DFT results

- NaK$_2$SbO$_4$ (I-4, #82): DFT-HSE06 (remark: doubtful: it relaxed to a cell whose proportions differ from the given one's by over 8%) V/N 19.2 Å3/atom
- Nb2VN3 (R32), +1.6% uniaxial strain along [1-100]: DFT-r2SCAN density of states within about 0.2 eV of the Fermi energy 0.101 states/eV per atom, total energy per atom referenced to zero strain 3.607 meV atom⁻¹, stress along the uniaxial loading direction (positive for tension) 7.423 GPa
- Fe$_2$S$_3$N (Cc, #9): DFT-r2SCAN V/N 11.9 Å3/atom
- Nb$_5$Ta$_2$ (I4/mmm, #139), +2% (001) biaxial strain, out-of-plane dimension fixed: DFT-r2SCAN calculated bandgap energy 0.00 eV
- copper(II) chloride, 2D form: HSE03 maximum local spin moment 0.619 μ_B
- Cu$_2$AgCo$_9$ (P-1, #2): DFT-r2SCAN total magnetic moment per atom 1.41 μ_B/atom
- NiIrMnTa (Pmmm, #47): DFT-PBEsol (remark: doubtful) E$_{MAE}$ (easy axis > 0) -0.252 meV atom⁻¹, magnetocrystalline anisotropy energy density (positive for an easy axis) -3.068 MJ/m³
- Rb$_2$GeBr$_2$I$_2$ (I4/mmm, #139), -2% (001) biaxial strain: PET-OMat-S (machine-learned potential) total energy per atom referenced to zero strain 4.155 meV atom⁻¹, average in-plane normal stress (+ tensile, − compressive) -0.846 GPa
- Pt$_2$CoSc$_3$ (P4/mmm, #123), at a pressure of 8 GPa: DFT-PBEsol length of lattice vector a 3.174 Å, c lattice constant 9.327 Å, crystal density 10.32 g/cm^3, mean nearest-neighbour (NN) spacing 2.715 Å, smallest first-neighbour distance of cobalt 2.674 Å, distance from cobalt to the furthest atom in its first coordination sphere 2.674 Å
- PbCu$_2$BeSe$_4$ (Ama2, #40): DFT-r2SCAN density of states within about 0.4 eV of the Fermi energy 0.400 states/eV per atom
- VSrF$_6$ (R-3m, #166), AFM, alternating (0001) planes: DFT-r2SCAN total magnetic moment per atom 0.00 μ_B/atom
- CoFe$_2$Mn$_3$ (Cm, #8): BEEF-vdW total magnetic moment per atom 1.62 μ_B/atom
- ScYO$_4$ (Cm, #8), -0.5% (001) biaxial strain: DFT-HSE06 V/N 11.6 Å3/atom
- CuCoRhTi (F-43m, #216): RPA@PBEsol (remark: doubtful: it includes the strain energy of another functional's geometry) formation enthalpy -0.29 eV/atom
- VMoTe$_4$ (P-3m1, #164): DFT-HSE06 total magnetic moment per atom 0.17 μ_B/atom
- VW3Se8 (Pmm2), -1.5% biaxial strain in the (010) plane: HSEsol density of states within about 0.4 eV of the Fermi energy 0.176 states/eV per atom